cubic Nb₄MoRu₃ (Im3̄m)
functional: GGA-PBE
density: 9.91 g/cm³
cohesive energy: 7.04 eV/atom
states at Fermi level: 0.99 per eV per atom

cubic Li₂MgSi (F4̄3m)
functional: r²SCAN
density: 1.71 g/cm³
energy above competing phases: 10 meV/atom
cohesive energy: 2.65 eV/atom